According to RPBE, chalcopyrite silver thiogallate (110) (remark: on (110), C next to Ga, H to S) has a RPBE dissociative adsorption energy of CH4 (adjacent fragments) of 0.50 eV.
According to r2SCAN+rVV10, BeCd3Se4 (space group P-43m) has a calculated density of 5.48 g cm⁻³, a ΔE vs. competing phases of 37 meV atom⁻¹ and a cohesive energy per atom of 3.08 eV per atom.
According to DFT-r2SCAN, Ba3Sc4O9 (space group R-3m) has an electronic dielectric constant of 4.33, a frequency of the lowest Γ-point optical mode of -58 cm-1 and a highest zone-centre vibrational frequency including the LO shift of 728 cm-1.
According to r2SCAN+U, a neutral W-site vacancy in hübnerite (manganese(II) tungstate) has a change in net magnetic moment per vacancy of 2 μ_B.
At the r2SCAN+rVV10 level, B2Te3 (space group Imm2) (no spin) shows a volume of 22.4 Å³ per atom.
At the r2SCAN+rVV10 level, K2Pt2Sn (11-1) (space group C2/c) shows an electron work function of 2.56 eV.
According to DFT-r2SCAN, a dilute Os solute in Ti11OsB24 (space group R-3m) has a dopant solution energy of 1.27 eV, an E_sol(dopant) at the solubility limit of 1.97 eV, a ΔV per solute atom of -0.4 Å3 and a solute-vacancy binding energy of 1.16 eV.
At the DFT-r2SCAN level, Ni3Zn (space group I4/mmm) shows a volume of 11.0 Å³ per atom.
According to DFT-r2SCAN, Mo11NiSi24 (space group P1) has a G of 143 GPa and a Young's modulus of 350 GPa.
At the r2SCAN+rVV10 level, As4Si3 (space group I-42m) shows a calculated density of 4.23 g cm⁻³, a ΔE vs. competing phases of 53 meV atom⁻¹ and a cohesive energy per atom of 3.87 eV per atom.
According to RPBE, C2NbZr (10-14) (space group R-3m) has a non-dissociative H2O adsorption energy with the RPBE functional of -0.39 eV.
According to DFT-r2SCAN, MnNi4Zn3 (01-18) (space group R-3m) has a non-dissociative H2S adsorption energy with the r2SCAN functional of -0.50 eV.
According to DFT-HSE06, As5Nb3O15 (space group Pnc2) has a calculated Eg (direct) of 2.75 eV.
According to DFT-HSE06, Ag2MgS4Sn (space group I-42m) has a volume of 24.1 Å³ per atom.
At the DFT-r2SCAN level, a neutral O-site vacancy in BaCdO2 (space group Pnma) shows a change in net magnetic moment per vacancy of 0.00 μ_B.
At the r2SCAN+D4 level, SeTeTi (space group P2_1/m) shows a calculated density of 5.50 g cm⁻³, a ΔE vs. competing phases of 11 meV atom⁻¹ and an electronic DOS g(EF) of 0.25 per eV per atom. In experiments on SeTeTi (CdI2 type, P-3m1), the density is 5.79 g/cm³ (X-ray diffraction).
At the DFT-r2SCAN level, Co3GeMn2 (space group P-3m1) shows a largest atom-resolved magnetic moment of 3.18 μ_B, a magnetisation μ0M of 1.53 T, an abs((N_↑ − N_↓)/(N_↑ + N_↓)) at EF of 89 % and a FM stabilisation energy against the most favourable competing order of 55 meV per magnetic atom.
At the DFT-HSE06 level, F7SmSn (space group P2_1/c) (remark: 4f levels left out) shows a calculated VBM–CBM gap of 7.66 eV.
At the DFT-HSE06 level, AlCuSeTe (space group Cc) shows a calculated Eg (direct) of 2.18 eV and a bandgap calculated with spin–orbit coupling (SOC) of 2.07 eV.
According to DFT-r2SCAN, BiO7Ru2 (space group I2_12_12_1) has a magnetization M of 0.00 μB/atom.
According to DFT-r2SCAN, GdAl3 (space group P63/mmc) has an RMS Fermi velocity vF,rms of 5.70 10⁵ m/s, a plasma frequency ωp along a of 2.78 eV, a b-axis plasma frequency of 2.78 eV and a ħω_p,c of 5.01 eV.
According to r2SCAN+rVV10, inverse perovskite OSnYb3 has a magnetization M of 0.00 μB/atom.
According to DFT-HSE06, CdMg2Se3 (space group Cc) has a calculated VBM–CBM gap of 2.84 eV.
At the DFT-r2SCAN level, the H interstitial in NScZr (space group P-6m2) shows a binding energy Eb of one inserted H atom of 0.99 eV, a ΔV on adding one H atom of 4.2 Å3 and a change in total magnetization of the cell upon insertion of one H atom of 0.77 μ_B.